* layered hexagonal (held flat) GaN with Sc on 16.7% of the cation sites, with the dopants filling whole columns along c, stress-free, Ga40Sc8N48 cell: LDA a-axis length 3.354 angstrom, lattice constant c 4.554 angstrom
* the reaction CH2CH* → CH2C* + H* on Al/Ir-terminated IrAl(110): harmonic transition-state theory on rev-vdW-DF2 (remark: this method missed its lab check on barriers) log10 k_fwd (s⁻¹) at 200 °C 8.5, log10 k_fwd (s⁻¹) at 300 °C 9.3, log10 k_fwd (s⁻¹) at 400 °C 9.9, 300 °C reverse rate constant per site at unit coverages, log10(k/s⁻¹) 7.5